Calculated properties

Au3AgTi2 (space group #74) by AM05 → density of states within about 0.4 eV of the Fermi level 0.506 states/eV per atom
Ti5WC4Si2 (space group #156), neutral titanium monovacancy (site 5 of 5), 48-atom host supercell by AM05 → density of states within about 0.4 eV of the Fermi level 0.329 states/eV per atom
Ta9Co2S6 (space group P-62m), Fe substituting for Co, 1 in 4 by OFR2 → density of states within about 0.4 eV of the Fermi level 0.517 states/eV per atom
2H-NbS2 by r2SCAN → density of states within about 0.4 eV of the Fermi level 0.686 states/eV per atom
Heusler FeCo2Ge (space group Fm-3m) by PBEsol → density of states within about 0.4 eV of the Fermi level 1.142 states/eV per atom, spin polarisation near the Fermi level -66.67 %, largest spin moment on one atom 2.792 μB
Sc6PdSi2 (space group P31m), Bi substituting for Si, 1 in 6 by vdW-DF3-opt2 (remark: doubtful: the cells may differ in a second way, such as a distortion that only some of them made, so their differences needn't come from the stated change) → density of states within about 0.4 eV of the Fermi level 1.223 states/eV per atom
Cu3SbSe4 (space group I-42m), Ta substituting for Cu (site 2 of 2), 1 in 12 by MS-PBEl → density of states within about 0.4 eV of the Fermi level 0.380 states/eV per atom
Fe2RuCa2BaO9 (space group #156) by PBEsol+U → density of states within about 0.4 eV of the Fermi level 0.522 states/eV per atom, spin polarisation near the Fermi level 27.22 %, largest spin moment on one atom 4.034 μB
GaIn2Mg6 (space group #189), cadmium on the indium site, 1 out of 6 by PBEsol (remark: doubtful) → density of states within about 0.4 eV of the Fermi level 0.322 states/eV per atom
TiPo (space group #194), (11-20) slab, 3.7 Å thick film by TM → density of states within about 0.4 eV of the Fermi level 2.062 states/eV per atom
Sr2PdAg (space group P4/mmm), La substituting for Sr, 1 in 16 by HSE06 → density of states within about 0.4 eV of the Fermi level 0.463 states/eV per atom
Hf2AgCu (space group P4mm), Zn substituting for Ag, 1 in 8 by HSE03 → density of states within about 0.4 eV of the Fermi level 0.441 states/eV per atom
Hf2VGe2 (space group P4/mbm) by LAK → density of states within about 0.4 eV of the Fermi level 0.524 states/eV per atom
Al6IrLa (space group #123), barium on the lanthanum site, 1 out of 4 by mBEEF → density of states within about 0.4 eV of the Fermi level 0.310 states/eV per atom
La4Ba (space group #139), neutral antisite barium on the lanthanum sublattice (next to 12 La), 25-atom host supercell by r2SCAN → density of states within about 0.4 eV of the Fermi level 1.483 states/eV per atom
CrMnO2F2 (space group Cmmm) by rVV10 → density of states within about 0.4 eV of the Fermi level 0.301 states/eV per atom, spin polarisation near the Fermi level 86.28 %, largest spin moment on one atom 3.464 μB
Ga5Ru6Ta (space group #65) by PBEsol → density of states within about 0.4 eV of the Fermi level 0.653 states/eV per atom
ZrCu4Al (space group F-43m) by HSE06 → density of states within about 0.4 eV of the Fermi level 0.448 states/eV per atom, shear modulus (Hill average) 37.39 GPa, Young's modulus (Hill average) 102.5 GPa, elastic constant C11 151.8 GPa, elastic constant C12 122.0 GPa, elastic constant C44 67.96 GPa
Co4Mg3Si4 (space group #217), zinc on the magnesium site, 1 out of 12 by MS-B86bl → density of states within about 0.4 eV of the Fermi level 0.414 states/eV per atom
CuRh6Mg5 (space group #12) by r2SCAN → density of states within about 0.4 eV of the Fermi level 0.809 states/eV per atom
In3GaS4Te2 (space group Cm), neutral In vacancy (site 3 of 3), 30-atom cell by AM05 → density of states within about 0.4 eV of the Fermi level 0.185 states/eV per atom
Sr2RuNbO6 (space group Fm-3m), Ni substituting for Ru, 1 in 4 by mBEEF → density of states within about 0.4 eV of the Fermi level 0.260 states/eV per atom, spin polarisation near the Fermi level -57.21 %, net spin moment of the cell 3.341 μB, largest spin moment on one atom 0.885 μB
MnGaGe (space group I4/mmm), neutral Mn interstitial, 30-atom cell by PBEsol → density of states within about 0.4 eV of the Fermi level 0.624 states/eV per atom, spin polarisation near the Fermi level -46.02 %, net spin moment of the cell 16.61 μB, largest spin moment on one atom 1.798 μB
Cu5Ge (space group R32), As substituting for Ge, 1 in 4 by PBEsol → density of states within about 0.4 eV of the Fermi level 0.299 states/eV per atom
Ag3Al (space group C2/m), Pb substituting for Al, 1 in 8 by HSE06 → density of states within about 0.4 eV of the Fermi level 0.247 states/eV per atom
NiNbHfGe2 (space group #12), platinum on the nickel site, 1 out of 6 by HSE12s → density of states within about 0.4 eV of the Fermi level 0.372 states/eV per atom
CuSc2Se4 (space group #141) by PBEsol → density of states within about 0.4 eV of the Fermi level 0.461 states/eV per atom
Pd8Si2S (space group #2), neutral palladium monovacancy (13-fold site), 33-atom host supercell by PBEsol (remark: doubtful: it relaxed to a cell whose proportions differ from the given one's by over 8%) → density of states within about 0.4 eV of the Fermi level 0.398 states/eV per atom
Ga2Hf8C3N3 (space group #164) by r2SCAN → density of states within about 0.4 eV of the Fermi level 0.225 states/eV per atom
Ga4PSb3 (space group #160), magnesium on the gallium site (site 1 of 4), 1 out of 16 by r2SCAN → density of states within about 0.4 eV of the Fermi level 0.127 states/eV per atom
Ti5Si2Bi (space group Fmmm), Al substituting for Si, 1 in 8 by r2SCAN → density of states within about 0.4 eV of the Fermi level 0.999 states/eV per atom
Ta2W2Se5Te3 (space group P1), neutral W vacancy (next to 3 Se and 3 Te), 24-atom cell by r²SCAN+rVV10 → density of states within about 0.4 eV of the Fermi level 0.330 states/eV per atom